First-principles data

Calculations on Zn4N2Se (Cmcm, orthorhombic) with PET-OMat-S (machine-learned potential) (remark: without LO-TO splitting) yield a highest phonon wavenumber at q = 0 (without LO–TO splitting) of 543 cm-1.

With HSE06, we obtain for Rb2ScAlF4Cl4 (I4/mmm, tetragonal) a formation energy of -2.89 eV atom⁻¹.